Computed values

DFT-LDA predicts that tetragonal CuAgZnGeS4 (space group I-4) has a cell volume per atom of 19 Å3/atom.
PET-MAD-S 1.6 (machine-learned potential) predicts that hexagonal ZrNbGaC (space group P-6m2) has a second-order elastic constant C44 of 107.7 GPa, a Poisson's ratio from the Hill-averaged bulk and shear moduli of 0.242, a polycrystalline P-wave velocity of 6.228 km/s, a transverse wave speed cT in a polycrystalline solid of 3.632 km/s and an elastic-constant Debye temperature TD of 479.5 K.
PET-OMat-S (machine-learned potential) predicts that tetragonal CaTiAu2Ge (space group I-4m2) has a cell volume per atom of 21 Å3/atom.
GGA-PBEsol predicts that tetragonal BAl4As4Sb (space group I-4m2) has a heat of formation of -0.1 eV/atom.